Calculated properties

Task: estimate the r²SCAN result for the (100) surface of FeAsSe in P21/c (no spin).
Answer: surface energy 1.0 J/m²

Task: estimate the Boltzmann equation in PET-OMat, on a structure that the potential relaxed and DFT didn't result for BaCaAl2V2Si2O12 in P-1, no. 2 (temperature: 300).
Answer: mean lattice thermal conductivity at 300 K by the Boltzmann equation in a learned potential 2.38 W/(m K), lattice thermal conductivity in its best direction at 300 K by the Boltzmann equation in a learned potential 3.45 W/(m K), lattice thermal conductivity in its worst direction at 300 K by the Boltzmann equation in a learned potential 0.56 W/(m K), ratio of the best direction's lattice thermal conductivity to the worst's at 300 K by the Boltzmann equation in a learned potential 6.15, mean lattice thermal conductivity with one isotope of each element at 300 K by the Boltzmann equation in a learned potential 2.39 W/(m K) and mean width of the phonons, as a share of their frequency, at 300 K by the Boltzmann equation in a learned potential 4.36 %

Q: What does r²SCAN give for CaTa2S4 in Pnnm?
A: The volume is 20 Å³ per atom.

Task: estimate the r2SCAN+rVV10 result for RbSr10SnSb9 in Iba2 (temperature: 300).
Answer: lattice thermal conductivity in its best direction at 300 K by the Boltzmann equation in r2SCAN 0.42 W/(m K), mean lattice thermal conductivity with one isotope of each element at 300 K by the Boltzmann equation in r2SCAN 0.41 W/(m K), share of the heat-carrying phonons' scattering that is by four-phonon collisions at 300 K by the Boltzmann equation in r2SCAN 12.0 %, free path beyond which half of the heat is carried at 300 K by the Boltzmann equation in r2SCAN 13.6 nm, lattice thermal conductivity along a at 300 K by the Boltzmann equation in r2SCAN 0.42 W/(m K) and lattice thermal conductivity along b at 300 K by the Boltzmann equation in r2SCAN 0.39 W/(m K)

Task: estimate the DD-r2SCANH with spin-orbit coupling result for Na2SbAsSe4 in P-1, no. 2.
Answer: excess of the least direct gap over the band gap by DD-r2SCANH 0.20 eV

Q: What does r²SCAN give for ReRu2Al3Ge2 in P-4n2, no. 118?
A: The formation energy is -0.3 eV per atom.

Task: estimate the r²SCAN result for the (11-20) LiPdGa surface in P-3m1, no. 164.
Answer: work function 4.2 eV

Q: What does r2SCAN+rVV10 give for IrSn2 in Fm-3m, no. 225?
A: The net magnetic moment is 0.0 μB per atom.

Q: What does r²SCAN give for the (101) Ag2BeSiTe4 surface in I-4, no. 82?
A: The surface energy is 0.3 J/m².

Task: estimate the r²SCAN result for LiTaWO6 in R3, no. 146.
Answer: bulk modulus 101 GPa

Q: What does phonons at Γ and the response to a field (r2SCAN+rVV10) give for Se8S in P2/c, no. 13 (temperature: 600, bands: hse06, carriers: holes, doping: 19)?
A: The static permittivity, as AMSET was given it is 8.9 and the polar phonon's effective energy is 16 meV.

Task: estimate the r2SCAN+U result for WMo2O6 in P42/mnm.
Answer: density 7.33 g/cm³ and energy above competing phases -13 meV/atom

Q: What does r2SCAN+U give for Cu2Pd3O5 in Cccm, no. 66 (temperature: 300) (remark: without scattering by spins)?
A: The lattice thermal conductivity in its best direction at 300 K by the Boltzmann equation in r2SCAN+U is 57.21 W/(m K), the mean lattice thermal conductivity with one isotope of each element at 300 K by the Boltzmann equation in r2SCAN+U is 54.10 W/(m K), the lattice thermal conductivity along a at 300 K by the Boltzmann equation in r2SCAN+U is 40.11 W/(m K), the lattice thermal conductivity along b at 300 K by the Boltzmann equation in r2SCAN+U is 57.21 W/(m K) and the lattice thermal conductivity along c at 300 K by the Boltzmann equation in r2SCAN+U is 55.08 W/(m K).

Task: estimate the r²SCAN result for the (111) RuGa2Al surface in P42/mnm, no. 136.
Answer: surface energy 1.4 J/m²

Task: estimate the a fit to the RPA's screening (on r2SCAN's bands) result for In2SeS in Cc, no. 9.
Answer: inverse range of the screening 1.20 Å⁻¹

Task: estimate the r2SCAN+rVV10 result for Mg2RuB6 in Pbam.
Answer: net magnetic moment 0.0 μB per atom

Task: estimate the r2SCAN+rVV10 result for LiTiIrSn in F-43m.
Answer: bulk modulus 160 GPa

Q: What does r²SCAN give for BaHgBi in P3m1, no. 156?
A: The shear modulus is 15 GPa and the Young's modulus is 39 GPa.

Task: estimate the r²SCAN result for the (013) HoScHg surface in Pnma, no. 62.
Answer: work function 3.5 eV

Q: What does r2SCANh give for YMg5Al9C10 in Cm, no. 8 (remark: without LO-TO splitting)?
A: The highest zone-center phonon frequency is 772 cm⁻¹.

Q: What does r2SCAN+rVV10 give for TlCrSnS4 in Pm?
A: The net magnetic moment is 0.0 μB per atom.

Q: What does r²SCAN give for La2ZrTiO4N2 in Pc, no. 7?
A: The shear modulus is 90 GPa and the Young's modulus is 230 GPa.

Task: estimate the r²SCAN result for the (10-10) KLiBa2Ir2O9 surface in P63/mmc, no. 194 (remark: may be polar).
Answer: surface energy 0.9 J/m²

Task: estimate the r²SCAN result for Ge2N3H in P-3, no. 147.
Answer: density 3.60 g/cm³ and cohesive energy 4.25 eV/atom